DFT results

non-polar orthorhombic (Pbcn) Hf0.5Zr0.5O2 with Ba on 6.25% of the cation sites and Nb on 12.5% of the cation sites, stress-free, one quasi-random Hf13Zr13Nb4Ba2O64 cell by r2SCAN+rVV10 → effective coordination of Nb atoms 5.5, mean bond length of niobium atoms 1.985 angstrom, effective coordination of Hf atoms 5.9, mean bond length of hafnium atoms 2.097 angstrom, effective coordination of Zr atoms 5.7, mean bond length of zirconium atoms 2.092 angstrom